DFT results

Within r2SCAN+SOC, tetragonal HfTiZnIn in P4mm ((001) plane strained biaxially by +2.4%) is found to have a density of states within about 0.2 eV of the Fermi energy of 0.889 states/eV per atom, an avg. Fermi velocity vF of 2.570 10⁵ m/s, an elastic strain energy of 5.781 meV/atom and an average of the two in-plane principal stresses (tension taken as positive) of 1.754 GPa.